{"formula": "Mo3ReS4Se4", "sg": "P3m1", "case": "at 1 GPa", "xc": "LDA", "calculated VBM–CBM gap [eV]": 0.00}